DFT results

gas-phase reaction Sn(OtBu)4 + HF → SnF(OtBu)3 + tBuOH
functional: r2SCAN-D4//PBE0-D3(BJ)
remark: not checked against measurements; the saddle lies below the separated products; the reactants first form a complex; the barrier from the reactants' complex may be much higher
H$_{TS}$ − ΣH(separated reactants) at 298 K, one step: -37.5 kJ/mol

gas-phase reaction MoOCl4 + HOSiH2OSiH2OH → MoO(OSiH2OSiH2OH)Cl3 + HCl, path: proton relay through the neighboring OH; second reactant: a molecular model of a pair of neighbouring silanols; surface modeled: silica
functional: PBE0-D3(BJ)//ωB97X-D3(BJ)
remark: not checked against measurements; the direct proton transfer may be lower
H(TS) − H(separated reactants) at 298 K on the singlet (S = 0) surface: -5.6 kJ/mol

gas-phase reaction WF6 + SiH(OSiH3)3 → W(Si(OSiH3)3)F5 + HF, second reactant: a molecular model of a hydride; surface modeled: silica
functional: r2SCAN-D4//ωB97X-D3(BJ)
remark: not checked against measurements
H(TS) − H(separated reactants) at 298 K on the singlet (S = 0) surface: 198.5 kJ/mol

the gas-phase protolysis SiCl(CH3)3 + HI → SiI(CH3)3 + HCl
functional: PBE0-D3(BJ)//ωB97X-D3(BJ)
remark: the same calculation in ωB97M-V missed its lab check on activation energies
H(TS) − H(separated reactants) at 298 K on the singlet (S = 0) surface: 136.3 kJ/mol

the gas-phase protolysis WCl5 + HCOOH → W(HCOO)Cl4 + HCl
functional: ωB97M-V//ωB97X-D3(BJ)
remark: this method missed its lab check on activation energies; strong spin-orbit coupling is left out
298 K activation enthalpy for the doublet channel measured from the separated-reactant asymptote: -1.3 kJ/mol

gas-phase reaction BiH2(iBu) → BiH3 + Me2C=CH2
functional: ωB97M-V//PBE0-D3(BJ)
remark: not checked against measurements; a lower saddle may have been missed
one-step activation enthalpy at 298 K: 226.8 kJ/mol
one-step free-energy barrier, ΔG‡, at T = 298 K and p = 1 bar: 226 kJ/mol
one-step free-energy barrier, ΔG‡, at T = 500 K and p = 1 bar: 225 kJ/mol
one-step free-energy barrier, ΔG‡, at T = 700 K and p = 1 bar: 224 kJ/mol

gas-phase reaction Mo(OiPr)6 → MoH(OiPr)5 + Me2CO
functional: ωB97M-V//PBE0-D3(BJ)
remark: not checked against measurements
one-step activation enthalpy at 298 K: 167.7 kJ/mol
one-step free-energy barrier, ΔG‡, at T = 298 K and p = 1 bar: 172 kJ/mol
one-step free-energy barrier, ΔG‡, at T = 500 K and p = 1 bar: 174 kJ/mol
one-step free-energy barrier, ΔG‡, at T = 700 K and p = 1 bar: 175 kJ/mol

gas-phase silylation Ni(CH2CHCH2)Cp + SiH4 → Ni(SiH3)Cp + CH3CHCH2
functional: ωB97M-V//ωB97X-D3(BJ)
remark: not checked against measurements
H(TS) − H(separated reactants) at 298 K on the triplet (S = 1) surface: 117.2 kJ/mol

gas-phase reaction NCCHO → HCN + CO
functional: CCSD(T)//PBE0-D3(BJ)
remark: the same calculation in ωB97M-V missed its lab check on main-group barriers
ΔH‡(298 K), single step: 270.6 kJ/mol

gas-phase formation of VO(C$_2$H$_5$)Cl$_2$ and Zn(C$_2$H$_5$)Cl from VOCl$_3$ and Zn(C$_2$H$_5$)$_2$ via ligand exchange
functional: r2SCAN-D4//ωB97X-D3(BJ)
remark: not checked against measurements
H(TS) − H(separated reactants) at 298 K on the singlet (S = 0) surface: 3.0 kJ/mol

gas-phase reaction BiH2(NCO) → BiH + HNCO
functional: ωB97M(2)//PBE0-D3(BJ)
remark: not checked against measurements; the products need a change of spin
one-step activation enthalpy at 298 K: 156.5 kJ/mol

gas-phase oxidative-addition reaction [Rh(acac)(CO)] + H$_2$O → [RhH(acac)(OH)(CO)], acac: acetylacetonate
functional: PBE0-D3(BJ)//ωB97X-D3(BJ)
remark: the same calculation in ωB97M-V missed its lab check on activation energies
H(TS) − H(separated reactants) at 298 K on the singlet (S = 0) surface: 9.3 kJ/mol

the gas-phase reaction MoO2Br2 + Si(OH)2(OSiH3)2 → MoO2(OSi(OH)(OSiH3)2)Br + HBr, second reactant: a molecular model of a geminal silanol; surface modeled: silica
functional: ωB97M-V//ωB97X-D3(BJ)
remark: not checked against measurements; another of the model's groups binds in the highest saddle, which may lie too low
H(TS) − H(separated reactants) at 298 K on the singlet (S = 0) surface: 30.3 kJ/mol

the gas-phase ligand exchange SiF4 + BH3 → SiHF3 + BH2F
functional: CCSD(T)//ωB97X-D3(BJ)
remark: not checked against measurements
H(TS) − H(separated reactants) at 298 K on the singlet (S = 0) surface: 70.2 kJ/mol

gas-phase reaction Al(N(CH3)2)2(iPr-amd) → Al(CH3CH(CH2)NC(CH3)NCH(CH3)CH3)(N(CH3)2) + HN(CH3)2, iPr-amd: N,N'-diisopropylacetamidinate
functional: rev-vdW-DF2//PBE0-D3(BJ)
remark: the same calculation in ωB97M-V missed its lab check on main-group barriers; the saddle lies below the separated products
ΔH‡(298 K), single step: 196.0 kJ/mol

gas-phase reaction BH3 → BH + H2
functional: optB88-vdW//ωB97M-V
remark: the same calculation in ωB97M-V missed its lab check on main-group barriers; the saddle lies below the separated products
ΔH‡(298 K), single step: 347.6 kJ/mol